Relaxed structures from a DFT study of a free-standing 1.12 nm thick (101) film of CuAl2 (I4/mcm); 18 atomic layers, both faces Al-terminated and cut 0.34 Å above the next Cu layer, with 4.3 H atoms/nm² adsorbed in an ordered layer on the top face

They can include metastable forms, forms that only their symmetry keeps from distorting, and reference structures, such as a clean host or a free molecule. Many lattices were held, and may come from another functional.

A film (12 Al, 6 Cu and 1 H atoms), relaxed in PBEsol:
19
Lattice="4.8699 0 0 1.1798 4.7248 0 0 0 25" pbc="T T F"
Al 4.307 1.829 7.567
Cu 1.86 1.455 7.825
Al 1.866 3.962 8.163
Al 4.351 4.593 9.343
Cu 3.115 2.41 9.754
Al 0.697 1.762 10.071
Al 1.902 4.047 11.237
Cu 4.333 3.358 11.61
Al 3.088 1.148 11.919
Al 0.737 1.746 13.105
Cu 5.544 4.268 13.463
Al 3.096 3.592 13.801
Al 3.083 1.17 14.931
Cu 0.679 0.514 15.319
Al 5.553 3.032 15.666
Al 3.171 3.642 16.759
Cu 1.934 1.441 17.268
Al 4.334 1.215 17.408
H 0.81 1.321 18.515

A film (12 Al, 6 Cu and 1 H atoms), relaxed in PBEsol:
19
Lattice="4.8699 0 0 1.1798 4.7248 0 0 0 25" pbc="T T F"
Al 4.298 1.759 7.526
Cu 1.848 1.474 7.808
Al 1.85 3.978 8.149
Al 4.337 4.636 9.326
Cu 3.115 2.449 9.713
Al 0.69 1.808 10.046
Al 1.889 4.102 11.213
Cu 4.323 3.436 11.565
Al 3.082 1.226 11.915
Al 0.719 1.841 13.1
Cu 5.525 4.364 13.439
Al 3.085 3.702 13.763
Al 3.088 1.303 14.937
Cu 0.691 0.569 15.319
Al 5.391 3.08 15.636
Al 3.1 3.751 16.923
Cu 1.898 1.518 17.261
Al 4.268 0.627 17.427
H 2.159 2.851 18.16

A film (12 Al, 6 Cu and 1 H atoms), relaxed in PBEsol:
19
Lattice="4.8699 0 0 1.1798 4.7248 0 0 0 25" pbc="T T F"
Al 4.231 1.749 7.509
Cu 1.783 1.454 7.793
Al 1.783 3.958 8.13
Al 4.272 4.609 9.31
Cu 3.043 2.422 9.698
Al 0.619 1.777 10.03
Al 1.815 4.071 11.202
Cu 4.25 3.4 11.552
Al 3.008 1.19 11.901
Al 0.642 1.797 13.089
Cu 5.447 4.321 13.43
Al 3.006 3.652 13.75
Al 3.006 1.253 14.929
Cu 0.609 0.516 15.308
Al 5.305 3.027 15.629
Al 3.011 3.693 16.916
Cu 1.811 1.459 17.253
Al 4.182 0.567 17.418
H 2.118 2.771 18.166

A film (12 Al, 6 Cu and 1 H atoms), relaxed in PBEsol:
19
Lattice="4.8699 0 0 1.1798 4.7248 0 0 0 25" pbc="T T F"
Al 4.265 1.763 7.522
Cu 1.803 1.426 7.787
Al 1.794 3.935 8.124
Al 4.294 4.558 9.297
Cu 3.059 2.375 9.688
Al 0.639 1.712 10.03
Al 1.84 4.006 11.202
Cu 4.276 3.317 11.547
Al 3.042 1.101 11.881
Al 0.682 1.68 13.04
Cu 5.474 4.218 13.43
Al 3.048 3.525 13.75
Al 3.068 1.104 14.955
Cu 0.649 0.449 15.301
Al 5.58 2.927 15.552
H 4.537 3.228 16.975
Al 2.848 3.712 17.085
Cu 1.941 1.416 17.225
Al 4.352 1.233 17.49

A film (12 Al, 6 Cu and 1 H atoms), relaxed in PBEsol:
19
Lattice="4.8699 0 0 1.1798 4.7248 0 0 0 25" pbc="T T F"
Al 4.258 1.818 7.469
Cu 1.807 1.395 7.724
Al 1.815 3.903 8.051
Al 4.302 4.528 9.242
Cu 3.056 2.342 9.659
Al 0.637 1.689 9.973
Al 1.835 3.976 11.141
Cu 4.268 3.28 11.514
Al 3.018 1.069 11.823
Al 0.665 1.656 13.014
Cu 5.474 4.177 13.37
Al 3.027 3.493 13.707
Al 3.014 1.072 14.842
Cu 0.609 0.413 15.229
Al 5.487 2.93 15.576
Al 3.105 3.538 16.668
Cu 1.867 1.335 17.181
Al 4.266 1.109 17.32
H 0.744 1.206 18.428

A film (12 Al, 6 Cu and 1 H atoms), relaxed in r2SCAN:
19
Lattice="4.8699 0 0 1.1798 4.7248 0 0 0 25" pbc="T T F"
Al 4.238 1.637 7.464
Cu 1.796 1.395 7.722
Al 1.804 3.9 8.112
Al 4.277 4.54 9.274
Cu 3.064 2.349 9.653
Al 0.637 1.712 9.955
Al 1.84 3.984 11.142
Cu 4.271 3.288 11.515
Al 3.019 1.082 11.828
Al 0.667 1.663 13.015
Cu 5.473 4.188 13.366
Al 3.024 3.498 13.702
Al 3.014 1.069 14.853
Cu 0.604 0.414 15.235
Al 5.507 2.921 15.547
Al 3.112 3.537 16.619
Cu 1.884 1.331 17.182
Al 4.286 1.199 17.32
H 0.736 1.223 18.424
